First-principles data

r2SCAN+rVV10 predicts that Ag$_{2}$BeSnSe$_{4}$ (I$\bar{4}$) has a bulk modulus of 59 GPa.